DFT results

formula, space group, method, short-range HFX fraction αSR (tuned) [%], spread Ω of the Wannier function used in the optimal tuning [Å²]
orthorhombic BiSeBr (bismuth selenide bromide), #62, an optimally tuned hybrid (PBE-based), 35.7, 2.06